First-principles data

Pnma LaFeO3(100) on Fd-3m Ge(110) / r2SCAN+rVV10 / separation work: 1.47 J/m² / minimum distance across the interface d_min: 1.90 Å / interface dipole Δ: -1.14 eV
tetragonal Ca2ZnN2 (001) on a cubic GaAs (100) substrate / r2SCAN+rVV10 / separation work: 1.14 J/m² / minimum distance across the interface d_min: 1.92 Å / interface dipole Δ: -2.89 eV
Ag (001)/Ti-terminated Ti2AlC (0001) interface / r2SCAN+rVV10 / ideal work of separation (W_sep): 3.10 J/m² / adhesion energy W_ad (capped at twice the metal's surface energy): 2.59 J/m² / wetting angle: 0 ° / interlayer distance at the interface: 2.30 Å
Sb (0001)/ZrC (001) interface / r2SCAN+rVV10 / ideal work of separation (W_sep): 0.710 J/m² / adhesion energy W_ad (capped at twice the metal's surface energy): 0.601 J/m² / wetting angle: 0 ° / interlayer distance at the interface: 2.71 Å
monoclinic Sr2B2O5 (001) on a M'-GdTaO4 (001) substrate / r2SCAN+rVV10 / separation work: 1.31 J/m² / minimum distance across the interface d_min: 2.22 Å / interface dipole Δ: -2.23 eV
trigonal Ti6O (10-10) on an orthorhombic CrSBr (001) substrate / r2SCAN+rVV10 (remark: this method failed a lab check: work of separation) / separation work: 1.19 J/m²
cubic TiN (100) on a cubic V3Si (100) substrate / r2SCAN+rVV10 / separation work: 2.60 J/m² / minimum distance across the interface d_min: 1.93 Å / Φ(TiN) − Φ(V3Si): -0.898 eV
β-KBiS2 (10-11) on a trigonal BaMg2P2 (0001) substrate, coincidence cell 2 / r2SCAN+rVV10 / separation work: 0.574 J/m² / minimum distance across the interface d_min: 2.50 Å / interface dipole Δ: -0.0836 eV
cubic YSe (100) on a cubic YP (100) substrate / r2SCAN+rVV10 / separation work: 1.84 J/m² / minimum distance across the interface d_min: 2.76 Å / Φ(YSe) − Φ(YP): -1.34 eV
orthorhombic Si2CN4 (100) on a cubic SrF2 (110) substrate / r2SCAN+rVV10 / separation work: 0.908 J/m² / minimum distance across the interface d_min: 1.67 Å / interface dipole Δ: 2.23 eV
bcc Mo (111) on an orthorhombic Sr3P4 (010) substrate / r2SCAN+rVV10 (remark: this method failed a lab check: work of separation) / separation work: 2.39 J/m²
hexagonal Nd (0001) on an orthorhombic NaAlF4 (010) substrate / r2SCAN+rVV10 (remark: this method failed a lab check: work of separation) / separation work: 0.330 J/m²
hexagonal SrTa4O11 (11-20) on a cubic GaAs (110) substrate / r2SCAN+rVV10 / separation work: 0.647 J/m² / minimum distance across the interface d_min: 1.95 Å / interface dipole Δ: -0.758 eV
cubic TiN (100) on an orthorhombic CsO (013) substrate, coincidence cell 2 / r2SCAN+rVV10 (remark: this method failed a lab check: work of separation) / separation work: 0.220 J/m²
tetragonal MoO2 (100) on a rhombohedral KPrTe2 (10-14) substrate / r2SCAN+rVV10 (remark: this method failed a lab check: work of separation) / separation work: 0.838 J/m²
chalcopyrite AgInTe2 (001) on a cubic Si (110) substrate, coincidence cell 4 / r2SCAN+rVV10 / separation work: 1.51 J/m² / minimum distance across the interface d_min: 2.48 Å / interface dipole Δ: 0.406 eV